crystal  functional  remark  log10(k∞,max/s⁻¹) at 200 °C  log10(k∞,max/s⁻¹) at 300 °C  log10(k∞,max/s⁻¹) at 400 °C
gas-phase reaction SiH3Me → SiH2Me + H  a collision-limit estimate on r²SCAN-D4//PBE0-D3(BJ)  not checked against measurements  -23.5  -16.3  -11.3
gas-phase reaction SbH2(NHtBu) → SbH2 + NHtBu  a collision-limit estimate on ωB97M(2)//PBE0-D3(BJ)  not checked against measurements  -7.4  -2.9  0.3
the gas-phase reaction BMe2Ph → BMe2 + Ph  a collision-limit estimate on CCSD(T)//PBE0-D3(BJ)  not checked against measurements  -33.9  -24.5  -17.9
gas-phase reaction Ta(NEt)I3 → Ta(NEt)I2 + I  a collision-limit estimate on ωB97M(2)//PBE0-D3(BJ)  not checked against measurements  -19.9  -13.3  -8.6
gas-phase reaction Os(PF3)3 → Os(PF3)2 + PF3  a collision-limit estimate on CCSD(T)//PBE0-D3(BJ)  not checked against measurements; a ground state's spin is unsure  -2.0  1.6  4.1
gas-phase reaction [ZnH(OEt)]2 → 2 ZnH(OEt)  a collision-limit estimate on ωB97M-V//PBE0-D3(BJ)  not checked against measurements  0.9  4.0  6.2
gas-phase reaction SnMe3(OMe) → SnMe3 + OMe  a collision-limit estimate on r²SCAN-D4//PBE0-D3(BJ)  not checked against measurements  -16.6  -10.5  -6.2
gas-phase reaction PdF2 → PdF + F  a collision-limit estimate on CCSD(T)//PBE0-D3(BJ)  not checked against measurements; spin-orbit coupling is treated only roughly; a ground state's spin is unsure  -15.0  -9.5  -5.6